## Sr8Pd23AuO32 [I-4m2], (110) facet
r2SCAN results
surface energy: 1.61 J/m2

## AcAl12 [I4/mmm], (321) facet
r2SCAN results
surface energy: 0.96 J/m2